According to binary-encounter-Bethe (BEB) theory on G0W0 levels//ωB97X-D3(BJ), gaseous SnF3Br (name: bromotrifluorotin) (remark: not checked against measurements) has a total electron-impact ionization cross section at 15 eV of 0.518 Å², a total electron-impact ionization cross section at 20 eV of 2.48 Å², a total electron-impact ionization cross section at 30 eV of 5.71 Å², a total electron-impact ionization cross section at 50 eV of 8.72 Å², a total electron-impact ionization cross section at 70 eV of 9.70 Å² and a total electron-impact ionization cross section at 100 eV of 9.85 Å².
At the BEEF-vdW on rev-vdW-DF2 geometries level, an ordered monolayer of the phosphonic acid C10H6F17O3P (R-PO(OH)2 → RPO3H* + ½ H2, R = 1H,1H,2H,2H-perfluorodecyl) on pristine Ti(0001) (surface density 2.25 molecules per nm², 1 in each cell) (remark: not checked against measurements; r2SCAN+rVV10's magnetism here may be an artefact) shows a work function of the uncoated surface of 4.53 eV.